First-principles data

When CsSnIBr2 [P4/mmm] is calculated with rSCAN (remark: doubtful: the cell and its end members may not have kept one structure), the alloy formation enthalpy from the Pm-3m parent compounds CsSnI3 and CsSnBr3 is 5.401 meV atom⁻¹.